Calculated properties

Compound, Space group, Method, Magnetic moment [μB per atom]
B5C2N5, Pmma, r²SCAN, 0.00
LaSr3H9, P4/mmm, r²SCAN, 0.00
Zn2Mo3N, P4132, r²SCAN, 0.00
Sn3Ac, I4/mmm, r²SCAN, 0.00
Sn6Ni7Zr6, P-4m2, r²SCAN, 0.00
VAuO3, Pbcm, r²SCAN, 0.00
Tl2TiO5, Pnma, HSE, 0.00
Ge3As2Te6, C2/m, rev-vdW-DF2, 0.00
Hf3SiC2, P63/mmc, r²SCAN, 0.00
type-I clathrate Zn3Ba4Si20, -, r²SCAN, 0.00
TlIn2B3O9, C2/c, r2SCAN+rVV10, 0.00
RuB, Pmma, r²SCAN, 0.00
ordered Cd0.875Zn0.125Te, F-43m, r2SCAN+rVV10, 0.00
YNb3O9, P21, r²SCAN, 0.00
Ta4Zr4N11, C2/m, r²SCAN, 0.00
Ga2GeS, I-42d, r2SCAN+rVV10, 0.00